DFT results

When RbBaNpS4 [I4mm] is calculated with r²SCAN+rVV10 shifted to the HSE06 gap, the index of refraction at 589 nm for light polarized perpendicular to the c-axis is 2.89 and the n (E ∥ c, λ = 589 nm) is 2.69.

We ran r²SCAN shifted to the HSE06 gap on KFe2Se3 [Cmcm] and found that its refractive index na at 589 nm is 3.33, its index of refraction for b-polarized light (589 nm) is 2.71 and its n (E ∥ c, λ = 589 nm) is 3.30.

We ran r²SCAN+rVV10 shifted to the HSE06 gap on ordered MgTe0.2Se0.8 [P3m1] and found that its index of refraction at 589 nm for light polarized perpendicular to the c-axis is 2.23 and its n (E ∥ c, λ = 589 nm) is 2.26.

When AgGaI4 [I-4] is calculated with r²SCAN+rVV10 shifted to the HSE06 gap, the index of refraction at 589 nm for light polarized perpendicular to the c-axis is 2.22 and the n (E ∥ c, λ = 589 nm) is 2.23.

When SrBi2TiO6 [R3] is calculated with r²SCAN shifted to the HSE06 gap+SOC, the index of refraction at 589 nm for light polarized perpendicular to the c-axis is 2.56 and the n (E ∥ c, λ = 589 nm) is 2.38.

When BiMgS2Cl [C2/m] is calculated with r²SCAN shifted to the HSE06 gap+SOC, the refractive index at 589 nm at 34° to the c axis is 2.56, the 589 nm refractive index along an indicatrix axis inclined at 34° to a is 2.95 and the index of refraction for b-polarized light (589 nm) is 3.05.

When Rb2PbSn2S4 [C2/m] is calculated with r²SCAN+rVV10 shifted to the HSE06 gap, the 589 nm refractive index along an indicatrix axis inclined at 54° to a is 2.65, the refractive index at 589 nm at 25° to the c axis is 2.76 and the index of refraction for b-polarized light (589 nm) is 4.09.

We ran r²SCAN+U shifted to the HSE06 gap on Rb2KUBr8 [P2/m] and found that its index of refraction for b-polarized light (589 nm) is 1.56, its 589 nm refractive index along an indicatrix axis inclined at 32° to a is 1.60 and its refractive index at 589 nm at 38° to the c axis is 1.73.